First-principles data

With RPBE ΔSCF on r²SCAN+rVV10 geometries, we obtain for a B atom (bonded to 3 Cl, and to O of the surface) of intact adsorbed BCl3 on (111) surface of iridium with 25% of its fcc hollows occupied by oxygen in a 2×2 superstructure (areal coverage of 0.98 per square nanometer) (remark: not checked against measurements; partly dissociated, with a bond stretched by over 18%; a bond of the surface opens) a B 1s binding energy shift relative to B bonded to 3 Cl in gas-phase BCl3, with the work function of the adsorbate-free surface added of -3.19 eV.
Calculations on a Ga atom (bonded to 4 O; 3.19 Å from the defect) at interstitial H (charge +1; as a hydroxyl; nearest metals Ga at 2.3 Å, Ga at 2.6 Å, In at 2.8 Å, In at 3.1 Å and In at 3.1 Å) in amorphous InGaZnO4 (cooled at 3 K/ps) with HSE06 on r²SCAN geometries (remark: such values missed their lab check; a learned potential made the glass) yield a C_Q(⁷¹Ga) of -9.5 MHz.
Calculations on the gas-phase ligand-exchange reaction ZnCl2 + Si2H6 → ZnHCl + SiH3SiH2Cl with PBE0-D3(BJ)//ωB97X-D3(BJ) (remark: not checked against measurements) yield a ΔH‡(298 K) relative to separated reactants on the singlet surface of 80.0 kJ/mol.
Calculations on the gas-phase reaction VPhCl3 → VCl3 + Ph with a collision-limit estimate on PBE0-D3(BJ) (remark: not checked against measurements) yield a maximum possible log10 k∞ at 200 °C, k∞ in s⁻¹ of -4.2, a maximum possible log10 k∞ at 300 °C, k∞ in s⁻¹ of -0.2 and a maximum possible log10 k∞ at 400 °C, k∞ in s⁻¹ of 2.6.
Calculations on the reaction O-H* + Hf(NMe2)4 → O-Hf(NMe2)3* + HNMe2 (Hf(NMe2)4 = tetrakis(dimethylamido)hafnium) at a full inhibitor layer of acetylacetone (enol) (bound by Hacac + OH* → C5H7O2* + H2O; 2.8 per nm²) on wz-CoO(0001) with 5.7 bridging OH nm⁻², as a model of the native oxide on cobalt (supercell area of 1.40 nm²) with r²SCAN+rVV10 (remark: not checked against measurements; from a constrained structure, not a true saddle; the true top may be higher) yield an ETS − E(separated reactants) of 0.80 eV and a reaction barrier from the adsorbed state of 1.56 eV.
Calculations on LuCoC2 in Amm2 (r2SCAN structure, axes a < b < c) with r²SCAN + Boltzmann transport with a constant relaxation time (remark: this method missed its lab check on Hall coefficients for a constant mean free path; a component's sign depends on the scattering that is assumed; so anisotropic that a polycrystal's value can lie far from the mean) yield a weak-field ordinary Hall coefficient at 295 K with the magnetic field along the a axis of 5.93 ×10⁻¹⁰ m³/C, a weak-field ordinary Hall coefficient at 295 K with the magnetic field along the b axis of -0.437 ×10⁻¹⁰ m³/C, a weak-field ordinary Hall constant at 295 K for a c-axis field (positive if hole-like) of -4.91 ×10⁻¹⁰ m³/C and an ordinary RH at 295 K (low-field limit, directional average, negative if electron-like) of 0.192 ×10⁻¹⁰ m³/C.
Calculations on a tetragonal P4mm BaTiO3(001) ferroelectric capacitor with Pt(001) electrodes under short-circuit boundary conditions (17 cation planes thick, ending in BaO, at -3% biaxial strain, fcc Pt strained to fit the film, single domain) with TASK on r²SCAN+rVV10 geometries (remark: not checked against measurements; an interface reacted) yield an out-of-plane E-field in the film (negative if depolarizing) of 0.8 MV/cm.
With HSE06 on r²SCAN geometries, we obtain for an O atom (bonded to 2 In and 1 Ga; 3.64 Å from the defect) at interstitial H (charge -1; as H on metal; nearest metals In at 1.9 Å, In at 2.0 Å, In at 3.2 Å, In at 3.4 Å and In at 3.5 Å) in a-InGaO (In:Ga = 3:1) (remark: such values missed their lab check; a learned potential made the glass; usually not the lowest form at this charge) an oxygen-17 quadrupolar coupling C_Q of 5.80 MHz.